Calculated properties

Q: What does DD-PBE0 on HSE06 geometries give for Ni on Si's site in 4H-SiC (P63mc) (4H polytype, charge +1, spin 1/2, on the hexagonal site of Si, about Cs symmetry, nucleus: C with 4 Si at 1.88 to 1.89 Å, 4.74 Å from the atom with the most spin, mean of 2 alike)?
A: The isotropic HFCC for ¹³C is 6.95 MHz, the b(¹³C) (where A∥ = a + 2b) is 1.88 MHz and the spin-up minus spin-down electron count in the atom's Voronoi cell is 0.016 electrons.